{"compound": "GaAs (space group F-43m) doped with Tl to 1.4×10²¹ cm⁻³ (6.25% substitution of Ga)", "system": "periodic array of neutral dopants, at the undoped r2SCAN lattice", "method": "DFT-r2SCAN", "remark": "not checked against measurements", "calculated change in the band gap from the dopants' lattice strain alone [eV]": -0.151}